Simulation summary

According to DD-PBE0 on HSE06 geometries, substitutional Ti on the Hf site neighboring interstitial Li in monoclinic HfO₂ in P2₁/c (charge 0, spin 1/2, about C1 symmetry, nucleus: Ti with 7 O at 2.02 to 2.41 Å and 1 Li at 2.31 Å, part of the defect and with the most spin) (remark: transition-metal guests' couplings missed their lab check; the orbital term is left out, and may be large) has a dipolar hyperfine constant T for ⁴⁷Ti (A∥ = a_iso + 2T) of -16.2 MHz.
At the PBEsol on HSE06 geometries level, substitutional Ga on the Ti site neighboring a missing O atom in rutile TiO₂ in P4₂/mnm (charge 0, spin 1/2, about C1 symmetry, nucleus: Ti with 6 O at 1.86 to 2.03 Å, 2.83 Å from the atom with the most spin) (remark: hardly checked against measurements for such a metal; the defect's images may have set the spin's place; the orbital term is left out, and may be large) shows a dipolar hyperfine constant T for ⁴⁷Ti (A∥ = a_iso + 2T) of -1.71 MHz.